r2SCAN+rVV10 run on planar-constrained hexagonal h-Al0.75Sc0.25N with 4.17% of the cations replaced by Mg and 4.17% by Hf, 0 GPa, Al32Sc12Hf2Mg2N48 quasirandom supercell, single configuration (remark: not checked against measurements) finished: lattice parameter a = 3.425 angstrom, unit-cell edge c = 4.284 angstrom
LDA run on zinc blende GaN with Mg on 16.7% of the cation sites and Sn on 16.7% of the cation sites, stress-free, one quasi-random Ga32Mg8Sn8N48 cell (remark: not checked against measurements) finished: lattice parameter a = 4.561 angstrom